Simulation summary

| crystal | space group | case | functional | remark | vertical emission energy if radiative (electron capture at charge 0) [eV] | vertical photoionization energy (electron release from charge -1) [eV] | vertical emission energy if radiative (hole capture at charge -1) [eV] | vertical photoionization energy (hole release from charge 0) [eV] |
|---|---|---|---|---|---|---|---|---|
| zinc-blende SiGe | F-43m | Nb on Si's site, an ordered alloy, net spin 1 μB at charge 0 and 2 μB at charge -1 | DD-r2SCAN | such values missed their lab check | 0.67 | 0.74 | 0.36 | 0.42 |